When the (0001) surface plane of rhombohedral VB (vanadium monoboride) in R-3m is calculated with r2SCAN, the surface energy γ is 2.90 J/m^2.